the aqueous equilibrium [Mn(H2O)6]²⁺ + Br⁻ ⇌ [MnBr(H2O)5]⁺ + H2O; PBE0-D3(BJ)/SMD//B3LYP-D4 with no outer waters (remark: the same calculation in ωB97M-V/SMD missed its lab check; the method's mean absolute error on like measurements is 10.0 log units); log10 of the binding constant at 25 °C: 7.0
an antiparallel bilayer of GeI2 in AbC AcB stacking, sites lettered from the bottom, anions in capitals; rev-vdW-DF2 (remark: not checked against measurements); electrostatic potential step (vacuum above minus below): 9.7 mV; interlayer shear mode of rigid layers: 12.4 cm-1; interlayer breathing mode of rigid layers: 24.4 cm-1; mean electrostatic potential at the upper layer's atoms minus the lower's: 9.6 mV